Computed values

Task: estimate the r²SCAN result for tetragonal Pt4Si (P4/nmm).
Answer: plasma frequency along the a axis 6.0 eV and plasma frequency ωp along c 4.3 eV